Simulation summary

DFT-r2SCAN gives TaAsP in Cm a mean distance from Ta to its 11 nearest neighbours of 2.809 Å.